Cleavage fracture on (10-10) planes in hexagonal Cd (cadmium metal) (P6<sub>3</sub>/mmc) (cut between atomic planes 1.71 Å apart) was studied in RPBE on rescaled r²SCAN geometries (remark: not checked against measurements), where its rigid work of separation (both faces together, unrelaxed) equals 0.702 J/m² and its peak traction (in rigid separation, estimated at r2SCAN's peak opening) equals 5.21 GPa.
Within r2SCAN, cleavage fracture on (101) planes in tetragonal SiO<sub>2</sub> (silicon dioxide) (P4<sub>1</sub>2<sub>1</sub>2) (α-cristobalite structure, cut between atomic planes 0.43 Å apart, with O outermost on both sides) (remark: not checked against measurements) is found to have a rigid work of separation (both faces together, unrelaxed) of 4.69 J/m², a peak traction (in rigid separation) of 38.1 GPa, an opening at the peak traction of 0.45 Å and a rigid work of separation per broken bond of 6.19 eV.
Cleavage fracture on (100) planes in cubic BeTe (beryllium telluride) (F-43m) (cut between atomic planes 1.42 Å apart, with Be outermost on one side and Te on the other) was studied in r²SCAN+rVV10 on r²SCAN geometries (remark: not checked against measurements; may depend on the slab's thickness), where its rigid work of separation (both faces together, unrelaxed) equals 3.88 J/m².
Within r²SCAN+rVV10 on r²SCAN geometries, cleavage on the (11-20) plane of Bi (R-3m) (A7 structure, cut between atomic planes 2.27 Å apart) (remark: not checked against measurements) is found to have a rigid work of separation (both faces together, unrelaxed) of 1.571 J/m² and a peak traction (in rigid separation, estimated at r2SCAN's peak opening) of 8.59 GPa.